DFT results

ZnAl2SnN4 (space group Cm) was studied in hybrid DFT (HSE06), where its density equals 5.161 g/cm³, its mean distance to the nearest neighbour equals 1.933 Å, its lattice constant a equals 10.44 Å, its lattice constant b equals 6.480 Å, its lattice constant c equals 7.649 Å and its β of the conventional cell equals 133.0 °.
Zr$_{3}$Mo$_{13}$ intermetallic (space group Amm2) was studied in DFT (r2SCAN), where its density equals 9.528 g/cm³, its mean distance to the nearest neighbour equals 2.732 Å, its lattice constant a equals 9.051 Å, its lattice constant b equals 6.434 Å, its lattice constant c equals 9.104 Å and its mean distance from the Zr site to its first shell of neighbours equals 2.887 Å.
Within DFT (PBEsol), MnRu$_{5}$Co$_{6}$ intermetallic (space group Cmmm) is found to have a density of 10.97 g/cm³, a mean distance to the nearest neighbour of 2.520 Å, a lattice constant a of 3.579 Å, a lattice constant b of 10.76 Å, a lattice constant c of 7.180 Å and a mean distance from the Ru site to its 12 nearest neighbours of 2.538 Å.
Within DFT (r2SCAN), Sr$_{2}$FeZnO$_{6}$ (strontium iron zinc oxide) (space group Fm-3m) is found to have a density of 5.595 g/cm³, a mean distance to the nearest neighbour of 2.045 Å, a lattice constant a of 7.752 Å and a mean distance from the Fe site to its 6 nearest neighbours of 1.848 Å.
Within DFT (r2SCAN), La$_{2}$GaAl$_{2}$Pb intermetallic (space group P-6m2) is found to have a density of 6.425 g/cm³, a mean distance to the nearest neighbour of 2.856 Å, a lattice constant a of 4.497 Å, a lattice constant c of 8.983 Å and a mean distance from the Pb site to its 3 nearest neighbours of 2.596 Å.
Pb2BiInS5 (space group Cmc21) was studied in hybrid DFT (HSE06), where its density equals 6.464 g/cm³, its mean distance to the nearest neighbour equals 2.607 Å, its lattice constant a equals 4.046 Å, its lattice constant b equals 18.49 Å, its lattice constant c equals 12.34 Å and its mean distance from the Pb site to its 8 nearest neighbours equals 3.208 Å.
Within DFT (PBEsol), CdMoF$_{6}$ (cadmium molybdenum fluoride) (space group R-3) is found to have a density of 4.345 g/cm³, a mean distance to the nearest neighbour of 1.988 Å, a lattice constant a of 5.387 Å, a lattice constant c of 14.71 Å and a mean distance from the Cd site to its 6 nearest neighbours of 2.225 Å.
Within DFT (PBEsol), SrZn$_{5}$ intermetallic (space group F-43m) is found to have a density of 6.300 g/cm³, a mean distance to the nearest neighbour of 2.827 Å, a lattice constant a of 7.589 Å and a mean distance from the Zn site to its first shell of neighbours of 2.882 Å.
Within DFT (r2SCAN), Cr$_{3}$W$_{6}$Ta$_{2}$ intermetallic (space group C2/m) is found to have a density of 16.14 g/cm³, a mean distance to the nearest neighbour of 2.652 Å, a lattice constant a of 28.11 Å, a lattice constant b of 4.363 Å, a lattice constant c of 2.727 Å and a β of the conventional cell of 94.07 °.
At2 C1 Y2 (space group P-3m1) was studied in r²SCAN+D3(BJ), where its density equals 7.149 g/cm³, its mean distance to the nearest neighbour equals 2.835 Å, its lattice constant a equals 3.903 Å, its lattice constant c equals 10.74 Å and its mean distance from the Y site to its 3 nearest neighbours equals 2.600 Å.
Fe$_{2}$AgMg$_{3}$ intermetallic (space group P4/mmm) was studied in DFT (PBEsol), where its density equals 5.188 g/cm³, its mean distance to the nearest neighbour equals 2.752 Å, its lattice constant a equals 2.815 Å, its lattice constant c equals 11.81 Å and its mean distance from the Mg site to its first shell of neighbours equals 2.849 Å.
Within DFT (PBEsol), CaAlGe (calcium aluminum germanide) (space group P-6m2) is found to have a density of 3.471 g/cm³, a mean distance to the nearest neighbour of 2.712 Å, a lattice constant a of 4.223 Å, a lattice constant c of 4.326 Å and a mean distance from the Ca site to its 12 nearest neighbours of 3.259 Å.
ordered HgSe$_{0.75}$Te$_{0.25}$ (space group R3m) was studied in DFT (r2SCAN), where its density equals 7.786 g/cm³, its mean distance to the nearest neighbour equals 2.697 Å, its lattice constant a equals 4.448 Å, its lattice constant c equals 43.57 Å and its mean distance from the Hg site to its 4 nearest neighbours equals 2.725 Å.
Within hybrid DFT (HSE06), Y$_{2}$ZnPtO$_{6}$ (yttrium zinc platinum oxide) (space group C2/m) is found to have a density of 7.476 g/cm³, a mean distance to the nearest neighbour of 2.047 Å, a lattice constant a of 9.727 Å, a lattice constant b of 5.405 Å, a lattice constant c of 5.415 Å and a β of the conventional cell of 123.5 °.
Li9 N1 O3 (space group Pm-3m) was studied in hybrid DFT (HSE06), where its density equals 1.965 g/cm³, its mean distance to the nearest neighbour equals 1.970 Å, its lattice constant a equals 4.720 Å and its mean distance from the O site to its 10 nearest neighbours equals 2.147 Å.
Hf2 Se4 Te2 V1 (space group Cm) was studied in r²SCAN+D3(BJ), where its density equals 7.074 g/cm³, its mean distance to the nearest neighbour equals 2.638 Å, its lattice constant a equals 19.29 Å, its lattice constant b equals 3.692 Å, its lattice constant c equals 6.453 Å and its β of the conventional cell equals 90.12 °.
ordered Na$_{2}$Li$_{2}$Hf$_{0.5}$Zr$_{0.5}$O$_{4}$ (space group P-1) was studied in DFT (r2SCAN), where its density equals 4.013 g/cm³, its mean distance to the nearest neighbour equals 2.041 Å, its lattice constant a equals 5.686 Å, its lattice constant b equals 6.367 Å, its lattice constant c equals 6.412 Å and its mean distance from the Zr site to its 6 nearest neighbours equals 2.125 Å.
aluminum monoselenide (AlSe) (space group I4/mmm) was studied in DFT (PBEsol), where its density equals 4.464 g/cm³, its mean distance to the nearest neighbour equals 2.482 Å, its lattice constant a equals 3.827 Å, its lattice constant c equals 10.76 Å and its mean distance from the Al site to its 6 nearest neighbours equals 2.661 Å.
Within HSE06+D3, ordered In$_{0.25}$Ga$_{0.75}$Se (space group R3m) is found to have a density of 5.041 g/cm³, a mean distance to the nearest neighbour of 2.500 Å, a lattice constant a of 3.831 Å, a lattice constant c of 49.76 Å and a mean distance from the Se site to its 3 nearest neighbours of 2.509 Å.
Ti2CdI4 (space group C2/m) was studied in DFT (PBEsol), where its density equals 5.263 g/cm³, its mean distance to the nearest neighbour equals 2.884 Å, its lattice constant a equals 19.03 Å, its lattice constant b equals 3.638 Å, its lattice constant c equals 6.524 Å and its β of the conventional cell equals 90.88 °.
Within hybrid DFT (HSE06), magnesium aluminate (MgAl$_{2}$O$_{4}$) (space group Cmce) is found to have a density of 3.288 g/cm³, a mean distance to the nearest neighbour of 1.809 Å, a lattice constant a of 5.552 Å, a lattice constant b of 10.54 Å, a lattice constant c of 4.913 Å and a mean distance from the Al site to its 4 nearest neighbours of 1.778 Å. Experiment gives MgAl2O4 (spinel, Fd-3m) a density of 3.58 g/cm³ (transparent ceramic).
Within DFT (r2SCAN), MgTl$_{2}$HfTe$_{4}$ (magnesium thallium hafnium telluride) (space group P4$_{2}$/mcm) is found to have a density of 7.085 g/cm³, a mean distance to the nearest neighbour of 3.008 Å, a lattice constant a of 8.484 Å and a lattice constant c of 7.307 Å.
TaRhCu2Ni2 (space group Imm2) was studied in DFT (r2SCAN), where its density equals 11.95 g/cm³, its mean distance to the nearest neighbour equals 2.464 Å, its lattice constant a equals 4.680 Å, its lattice constant b equals 4.726 Å, its lattice constant c equals 6.637 Å and its mean distance from the Ta site to its 16 nearest neighbours equals 2.787 Å.
ordered ZnS$_{0.5}$Te$_{0.5}$ (space group I-42d) was studied in DFT (r2SCAN), where its density equals 5.083 g/cm³, its mean distance to the nearest neighbour equals 2.429 Å, its lattice constant a equals 5.751 Å, its lattice constant c equals 11.47 Å and its mean distance from the Zn site to its 4 nearest neighbours equals 2.495 Å.
ordered Rb$_{0.5}$Na$_{0.5}$CuH$_{2}$ (space group F-43m) was studied in hybrid DFT (HSE06), where its density equals 3.598 g/cm³, its mean distance to the nearest neighbour equals 2.025 Å, its lattice constant a equals 7.619 Å and its mean distance from the Na site to its 20 nearest neighbours equals 3.214 Å.
Within DFT (PBEsol), CaCu$_{2}$Al intermetallic (space group R-3m) is found to have a density of 4.281 g/cm³, a mean distance to the nearest neighbour of 2.551 Å, a lattice constant a of 4.206 Å, a lattice constant c of 14.75 Å and a mean distance from the Ca site to its 14 nearest neighbours of 3.256 Å.
Within DFT (r2SCAN), Hg$_{2}$Zn$_{5}$S$_{7}$ (mercury zinc sulfide) (space group R3m) is found to have a density of 5.313 g/cm³, a mean distance to the nearest neighbour of 2.369 Å, a lattice constant a of 3.892 Å, a lattice constant c of 68.09 Å and a mean distance from the Hg site to its 4 nearest neighbours of 2.520 Å.
ordered Mg$_{0.125}$Hg$_{0.875}$Te (space group I-42m) was studied in DFT (r2SCAN), where its density equals 7.192 g/cm³, its mean distance to the nearest neighbour equals 2.831 Å, its lattice constant a equals 6.565 Å, its lattice constant c equals 26.24 Å and its mean distance from the Hg site to its 4 nearest neighbours equals 2.848 Å.
FeO2Cl (space group C2/m) was studied in DFT (r2SCAN), where its density equals 3.970 g/cm³, its mean distance to the nearest neighbour equals 1.821 Å, its lattice constant a equals 12.59 Å, its lattice constant b equals 3.113 Å, its lattice constant c equals 5.527 Å and its β of the conventional cell equals 107.7 °.
Within hybrid DFT (HSE06), F1 O4 Rb3 Se1 (space group I4/mcm) is found to have a density of 3.885 g/cm³, a mean distance to the nearest neighbour of 2.183 Å, a lattice constant a of 7.761 Å, a lattice constant c of 11.87 Å and a mean distance from the Rb site to its first shell of neighbours of 3.030 Å.
PbVF$_{6}$ (lead vanadium fluoride) (space group R-3) was studied in DFT (PBEsol), where its density equals 4.709 g/cm³, its mean distance to the nearest neighbour equals 1.920 Å, its lattice constant a equals 5.525 Å, its lattice constant c equals 14.89 Å and its mean distance from the V site to its 6 nearest neighbours equals 1.844 Å.
Within DFT (r2SCAN), potassium thioarsenate (K$_{3}$AsS$_{4}$) (space group I-42m) is found to have a density of 1.880 g/cm³, a mean distance to the nearest neighbour of 2.540 Å, a lattice constant a of 6.921 Å, a lattice constant c of 11.81 Å and a mean distance from the K site to its 4 nearest neighbours of 3.156 Å.